First-principles data

Al$_2$In$_4$N$_3$P$_3$ in No. 8, strained +6.75% in shear between [010] and [100] by vdW-DF-cx -> mean density of states in a window of roughly ±0.4 eV centred on E$_F$ 0.108 states/eV per atom
S$_2$Se$_3$Te$_3$Ti$_4$ in No. 156 by vdW-DF-cx -> mean density of states in a window of roughly ±0.4 eV centred on E$_F$ 0.412 states/eV per atom